Compound; Case; Theory; Remark; Longest aluminum-carbon bond length in the adsorbate [Å]; d_max(C-C) within the adsorbate [Å]
Al(C2H5)3* on Al/Ni-terminated NiAl(110) with 3.0 EtCp/nm²; cell cross-section 1.64 nm^2; rev-vdW-DF2; it may split as it lands; 2.01; 1.54